Calculated properties

Task: estimate the PW6B95-D3(BJ)//ωB97X-D3(BJ) result for the gas-phase ligand-exchange reaction NbF5 + SiCl(CH3)3 → NbClF4 + SiF(CH3)3 (remark: not checked against measurements).
Answer: activation enthalpy at 298 K relative to the separated reactants on the singlet surface 37.4 kJ/mol